1. Ta2GaBiSe8 (P2), 2D sheet, 1L: PBE+D3(BJ) formation enthalpy -0.41 eV/atom
2. Mo4GaSe8 (F-43m): r2SCAN meta-GGA total magnetic moment per atom 0.08 μB/atom
3. SiCO4 (C2221), Ge substituting for Si, 1 in 4: HSE06@PBE calculated widest DOS gap near the Fermi level E_F 7.230 eV, calculated energy gap between occupied and unoccupied states 7.230 eV
4. zinc-blende GaAs (F-43m), (110) surface, 14.2 Å film: HSE06@PBE calculated band gap 1.31 eV; vs experiment: bulk GaAs (zincblende, F-43m): band gap = 1.43 eV
5. NbWSn2S8 (Cm), sheet, 2 layers: DFT-LDA (remark: doubtful) work function Φ 5.91 eV
6. ordered GeSn1.5Si0.5N4 (Pm): GLLB-SC (remark: doubtful) direction-averaged hole mass m_h (harmonic mean) 4.704 m_0
7. AlB2-type TaB2: r2SCAN meta-GGA near-Fermi-level density of states (DOS, window half-width ≈ 0.4 eV) 0.301 states/eV per atom
8. TiSSe (P-3m1), 2D sheet, number of layers: 4: PBE+D3(BJ) DOS at E_F 0.206 states/eV per atom
9. ordered In0.5Ga0.5BiO3 (R3): WC electron effective mass 1.10 m_0
10. ordered RuTa0.5Nb0.5O4 (Immm): DFT (PBEsol) ρ_calc 7.557 g/cm^3, mean nearest-neighbour distance 1.996 Å, lattice parameter along the a axis 6.207 Å, lattice parameter b 6.486 Å, c-axis lattice parameter 6.593 Å, average distance d_avg from Nb to the 6 nearest atoms 2.009 Å
11. BiSbBr6 (C2): DFT-LDA direction-averaged hole mass m_h (harmonic mean) 2.127 m_0
12. TiPS3 (R-3), sheet, 2 layers: r2SCAN meta-GGA (remark: doubtful) total magnetic moment per atom 0.20 μB/atom
13. Al5GaAs6 (C2/m), neutral Ga on the Al site (site 3 of 3), 36-atom cell, μ_i = μ_i(pure element): DFT (PBE) E_f 0.59 eV
14. W (Im-3m), Hf substituting for W, 1 in 32: rev-vdW-DF2 near-Fermi-level density of states (DOS, window half-width ≈ 0.4 eV) 0.437 states/eV per atom
15. CsRb3H4 (Pm-3m), Ba substituting for Cs, 1 in 4: DFT-LDA (remark: doubtful) total spin magnetic moment of the cell 0.001 μB, max. atomic spin moment m_s 0.000 μB
16. L21 SnMnNi2, (110)-oriented surface, 6.3 Å slab: DFT (PBEsol) γ_surf 1.51 J/m^2
17. SrSbSe3 (R-3), 2D sheet, 1L: HSE06@PBE calculated band gap 2.11 eV
18. ilmenite-type MgGeO3 (R-3), (0001)-oriented surface, 4.6 Å slab: DFT (PBE) ionisation energy 5.03 eV
19. Al2GaCu2 (P3m1), (11-20)-oriented surface, 6.2 Å slab: DFT (PBEsol) mean nearest-neighbour distance 2.482 Å, slab thickness between the outermost nuclei 4.498 Å, closest atom–atom distance 2.463 Å
20. AgAu6 (C2/m): PBE+D3 (remark: doubtful: it includes the strain energy of another functional's geometry) formation enthalpy -0.02 eV/atom
21. WSeTe (P6_3mc), 2D sheet, number of layers: 4: r2SCAN+D3(BJ) (remark: doubtful) ionisation energy 5.51 eV
22. Bi2Sb2SeTe5 (C2/m): PBE+D3(BJ) formation enthalpy -0.21 eV/atom
23. 3R-WS2, 2D sheet, 1L: SevenNet-0+D3(BJ) (machine-learned potential) energy of cleavage 0.53 J/m^2
24. ordered Sb2Se0.5Te2.5, neutral vacant Te site (site 1 of 3) in a sheet, 20-atom cell, μ_i = μ_i(pure element): PBEsol+D3(BJ) (remark: doubtful: it includes the strain energy of another functional's geometry) E_f 1.57 eV